Calculated properties

Calculations on PbZrO4 (P2/c, No. 13) (temperature: 300) with Boltzmann equation in PET-OMAD (on a structure that the potential relaxed and DFT didn't) yield a MFP below which phonons contribute 50% of κ_lat at 300 K (ML potential, BTE) of 31.6 nm.